## monoclinic GaAl5P4As2 (Cm, no. 8)
DFT-PBEsol results
formation energy from the elements: -0.5 eV per atom

## tetragonal Cu4Ce4O4Te3S (I4mm, no. 107)
SevenNet-0 (machine-learned potential) results
formation energy from the elements: -1.8 eV per atom

## InGa3Al2N3AsP2 (P1)
DFT-r2SCAN results
formation energy from the elements: -0.4 eV per atom

## tetragonal In4AsPSb2 (I-4, no. 82)
PET-OMAD-S (machine-learned potential) results
formation energy from the elements: -0.1 eV per atom

## trigonal InBaGe (P3m1, no. 156)
PET-OMat-S (machine-learned potential) results
formation energy from the elements: -0.5 eV per atom

## hexagonal Fe3Mn (P63/mmc, no. 194)
DFT-r2SCAN results
formation energy from the elements: 0.2 eV per atom

## monoclinic NiC2N2Se2 (C2/m, no. 12)
rev-vdW-DF2 results
formation energy from the elements: 0.3 eV per atom

## hexagonal InAg3 (P63/mmc, no. 194)
DFT-PBEsol results
formation energy from the elements: -0.1 eV per atom

## tetragonal W4VSi3 (I4/mcm, no. 140)
MS-PBEl results
remark: doubtful: it includes the strain energy of another functional's geometry
formation energy from the elements: -0.3 eV per atom

## orthorhombic SnAg6Au5 (Immm, no. 71)
DFT-r2SCAN results
formation energy from the elements: -0.1 eV per atom

## orthorhombic AgCNS
DFT-PBEsol results
formation energy from the elements: 0.3 eV per atom
measured: AgCNS (C2/c): formation enthalpy 21 kcal/mol, or 0.228 eV/atom

## monoclinic In2B5N7 (Cm, no. 8)
MACE-MPA-0 (machine-learned potential) results
formation energy from the elements: -0.5 eV per atom

## tetragonal Ir3Nb2Mg (P4/mmm, no. 123)
r2SCAN+SOC results
remark: doubtful: it includes the strain energy of another functional's geometry
formation energy from the elements: -0.5 eV per atom

## tetragonal Al3In5Ba2 (P-4m2, no. 115)
DFT (LDA) results
remark: doubtful: it includes the strain energy of another functional's geometry
formation energy from the elements: -0.4 eV per atom

## monoclinic Mo4W3Ta4 (C2/m, no. 12)
DFT-PBEsol results
formation energy from the elements: -0.1 eV per atom

## Mg4NiPtS8 (C2/m)
MACE-MPA-0 (machine-learned potential) results
formation energy from the elements: -0.8 eV per atom

## Mo3Ga3B (Imm2)
SevenNet-0 (machine-learned potential) results
remark: doubtful: it relaxed to a cell whose proportions differ from the given one's by over 8%
formation energy from the elements: 0.0 eV per atom

## Al3GaTeSeS2 (Cm)
r2SCAN+D3(BJ) results
formation energy from the elements: -0.8 eV per atom

## monoclinic SnZr2Pb3O9 (Cm, no. 8)
LAK results
formation energy from the elements: -2.5 eV per atom

## tetragonal Cu4LuYO8 (I-4, no. 82)
DFT-r2SCAN results
formation energy from the elements: -1.9 eV per atom

## monoclinic HfS3 (P21/m, no. 11)
PET-OMat-S (machine-learned potential) results
remark: doubtful: it includes the strain energy of another functional's geometry
formation energy from the elements: -1.2 eV per atom

## trigonal SnGeSi4 (P3m1, no. 156)
DFT-PBEsol results
formation energy from the elements: 0.1 eV per atom

## orthorhombic PdTi5 (Cmmm, no. 65)
DFT-PBEsol results
formation energy from the elements: -0.2 eV per atom

## cubic InZnNiPd (F-43m, no. 216)
GAM results
formation energy from the elements: -0.4 eV per atom

## rhombohedral InZnAsTe (R3m, no. 160)
MS0 results
remark: doubtful: it includes the strain energy of another functional's geometry
formation energy from the elements: -0.3 eV per atom

## monoclinic Zr2Se3Te (Cc, no. 9)
DFT (LDA) results
remark: doubtful: it includes the strain energy of another functional's geometry
formation energy from the elements: -1.2 eV per atom

## tetragonal AgAuHf (P4/mmm, no. 123)
DFT-PBEsol results
formation energy from the elements: -0.3 eV per atom

## monoclinic Tl2TeCl2Br4 (C2/m, no. 12)
DFT-PBEsol results
formation energy from the elements: -0.8 eV per atom

## cubic RuOs3Ti2Si2 (Pn-3m, no. 224)
WC results
remark: doubtful: it includes the strain energy of another functional's geometry
formation energy from the elements: -0.7 eV per atom

## tetragonal ZnScMg2 (I4/mmm, no. 139)
DFT (LDA) results
remark: doubtful: it includes the strain energy of another functional's geometry
formation energy from the elements: -0.2 eV per atom

## orthorhombic SnAgScS4 (Imma, no. 74)
DFT-r2SCAN results
formation energy from the elements: -1.1 eV per atom

## Zn3Al3Ga2 (R-3m)
DFT-PBEsol results
formation energy from the elements: 0.0 eV per atom